r²SCAN predicts that CuInZrSe3 (Cmcm) has an energy of formation of -0.96 eV/atom.

r²SCAN+rVV10 gives C2H4N12 (P21/c) a theoretical least direct gap of 2.16 eV.

r²SCAN predicts that YAgSn2 (P4/mmm) has a nearest neighbours (Ag–Sn) of 3.19 Å and a nearest neighbours (Y–Sn) of 3.19 Å.

r²SCAN+U predicts that Mg4Mn5Te3O18 (C2/c) has an electron density of states mass of 0.39 m_e, an effective density of conduction states at 300 K of 6.2e+18 per cm³, a distance to the next conduction band of its spin of 1.18 eV, a hole mass of 40 m_e, a hole density of states mass of 18 m_e and an effective density of valence states at 300 K of 1.9e+21 per cm³.

r²SCAN gives Li2TaVSe4 (P-6m2) a mean Bader basin volume (Li) of 3.6 Å³, a mean Bader basin volume (Ta) of 15.0 Å³, a mean Bader basin volume (V) of 10.9 Å³ and a mean Bader basin volume (Se) of 27.6 Å³.

r²SCAN gives ScMn4P2 (P42/mnm) a quadrupole coupling size (Mn) of 29.3 MHz, a highest NQR line (Mn) of 8.71 MHz, a field gradient Vzz (P) of 1.81 ×10²¹ V/m² and a field gradient's asymmetry (P) of 0.31.

r²SCAN+rVV10 gives C6H10O6 (C2) an elastic constant (C44) of 4.8 GPa, an elastic constant (C55) of 4.3 GPa, an elastic constant (C66) of 7.8 GPa, an elastic constant (C15) of -2.8 GPa, an elastic constant (C25) of 0.4 GPa and an elastic constant (C35) of 2.2 GPa.

r²SCAN shifted to the HSE06 gap gives CaBi2PtO6 (R3) a refractive index at 589 nm (across c) of 2.56 and a refractive index at 589 nm (along c) of 2.51.